Computed values

- Ge (germanium) (Fd-3m, cubic), substitutional C on the Ge site at the 30° Shockley partial dislocation, Burgers vector 1/6⟨112⟩, line along ⟨110⟩, glide plane (111), core structure: glide set, with its core atoms paired along the line, one defect per 16.1 Å of line: r2SCAN meta-GGA C nearest-neighbour distance at the dislocation core (q = 0) 2.05 angstrom, Löwdin atomic charge of C at the dislocation core (defect charge state 0) -0.64 e, separation between the most favourable binding site and the centre of the dislocation core in charge state 0 4.3 angstrom, excess Voronoi cell volume in the defect-free core at its preferred segregation site (charge state 0) -4.8 %